DFT (r2SCAN) predicts that decohesion at a (001) layer of selenium atoms substituting for silicon in MoSi<sub>2</sub> [I4/mmm] (C11b structure, 2.44 Se per nm² or 1 per 4 primitive cells of the plane, neutral cell, cut between atomic planes 1.33 Å apart, with Si outermost on both sides) has an energy per unit area to pull the two half-crystals rigidly apart by 2.2 Å of 3.651 J m-2 and a decohesion energy for complete rigid separation of 3.955 J m-2.